DFT results

* (101̄1) Al₄CuIr₂ surface in R3̄m, t_film = 10.8 Å: r2SCAN meta-GGA surface energy per unit area 2.14 J/m^2
* KLi2LuSb2 in P-3m1, (11-20) surface, 9.2 Å film: DFT (PBEsol) surface energy per unit area 0.51 J/m^2
* In4Sn5 in C2/m, (010) surface, 9.6 Å film: r2SCAN+SOC (remark: doubtful: it includes the strain energy of another functional's geometry) surface energy per unit area 0.36 J/m^2
* K2W2O7 in P21/c, (010) surface, 6.9 Å film: r2SCAN meta-GGA surface energy per unit area 0.21 J/m^2
* (112̄0) SrBaO₂ surface in P6̄m2, t_film = 5.5 Å: MACE-MPA-0 (machine-learned potential) surface energy per unit area 0.76 J/m^2
* (101̄0) Al₂Ir surface in P6̄2m, t_film = 6.1 Å: r2SCAN+SOC (remark: doubtful: it includes the strain energy of another functional's geometry) surface energy per unit area 1.95 J/m^2
* (010) GaInNAs surface in Cm, t_film = 3.7 Å: DFT (PBEsol) surface energy per unit area 0.27 J/m^2
* PdAg2 in I4/mmm, (001) surface, 11.8 Å film: DFT-LDA surface energy per unit area 1.36 J/m^2
* MgCu2In in P63/mmc, (11-20) surface, 10.9 Å film: DFT-LDA (remark: doubtful: it includes the strain energy of another functional's geometry) surface energy per unit area 1.26 J/m^2
* (001) AgAu₂ surface in I4/mmm, t_film = 18.4 Å: optB86b-vdW (remark: doubtful: it includes the strain energy of another functional's geometry) surface energy per unit area 1.13 J/m^2
* (001) Sn₂Au₂Sr₃ surface in C2/m, t_film = 15.1 Å: optB88-vdW (remark: doubtful: it includes the strain energy of another functional's geometry) surface energy per unit area 0.72 J/m^2
* (010) InAg₂Se₂S surface in Cc, t_film = 18.7 Å: r2SCAN meta-GGA surface energy per unit area 0.41 J/m^2
* (112̄0) CdMgTe₂ surface in R3m, t_film = 4.6 Å: DFT (PBEsol) surface energy per unit area 0.27 J/m^2
* YRh2PdGa4 in R-3m, (11-20) surface, 6.3 Å film: PET-MAD-S 1.6 (machine-learned potential) surface energy per unit area 1.44 J/m^2
* MnCu2Ga in Fm-3m, (110) surface, 6.2 Å film: DFT (PBEsol) surface energy per unit area 1.57 J/m^2
* (100) AlIn₂Sb₃ surface in Cmc2₁, t_film = 8.9 Å: DFT-LDA (remark: doubtful: it includes the strain energy of another functional's geometry) surface energy per unit area 0.50 J/m^2
* (010) Al₃CuRu₂ surface in Cmmm, t_film = 12.5 Å: MACE-MPA-0 (machine-learned potential) surface energy per unit area 1.92 J/m^2
* (112̄0) Al₆CuAgNi₂ surface in P3m1, t_film = 6.2 Å: DFT (PBEsol) surface energy per unit area 1.43 J/m^2
* (100) RhNb₂ surface in I4/mcm, t_film = 12.4 Å: r2SCAN+SOC surface energy per unit area 2.51 J/m^2
* La3AuAl3Si2 in P-62m, (10-10) surface, 6.2 Å film: r2SCAN meta-GGA surface energy per unit area 0.94 J/m^2
* (101) Li₂GeF₆ surface in P4₂/mnm, t_film = 8.1 Å: r2SCAN meta-GGA surface energy per unit area 0.35 J/m^2
* (100) Al₃B₂As₅ surface in Imm2, t_film = 7.4 Å: DFT-LDA (remark: doubtful: it includes the strain energy of another functional's geometry) surface energy per unit area 0.89 J/m^2
* (101̄1) Al₂SrGe₂O₈ surface in P3̄, t_film = 11.9 Å: rigid-ion Morse (force field) surface energy per unit area 1.44 J/m^2
* V10Mn in C2/m, (100) surface, 13.7 Å film: SevenNet-l3i5 (machine-learned potential) surface energy per unit area 3.03 J/m^2
* InGa3AlP5 in Cm, (010) surface, 5.9 Å film: PET-OMat-S (machine-learned potential) surface energy per unit area 0.76 J/m^2
* CaPd4Ge2 in P42/mnm, (001) surface, 3.9 Å film: PET-OMat-S (machine-learned potential) surface energy per unit area 1.12 J/m^2
* (101) RuTa₂ surface in P4/mmm, t_film = 12.1 Å: HISS+SOC (remark: doubtful: it includes the strain energy of another functional's geometry) surface energy per unit area 3.27 J/m^2
* (010) In₂TeMoO₈ surface in Cmmm, t_film = 3.5 Å: r2SCAN meta-GGA surface energy per unit area 0.82 J/m^2
* (110) Pd₂RhV₂ surface in I4/mmm, t_film = 5.7 Å: HSE06 hybrid DFT (remark: doubtful: it includes the strain energy of another functional's geometry) surface energy per unit area 2.28 J/m^2
* La2Co2Ge2N in C2/m, (010) surface, 7.9 Å film: r2SCAN meta-GGA surface energy per unit area 1.48 J/m^2
* (110) NpTe surface in Pm3̄m, t_film = 7.8 Å: DFT (PBEsol) surface energy per unit area 0.81 J/m^2
* (010) MnBaF₄ surface in Cmc2₁, t_film = 7.5 Å: r2SCAN+rVV10 (remark: not the ground state; doubtful: it includes the strain energy of another functional's geometry) surface energy per unit area 0.43 J/m^2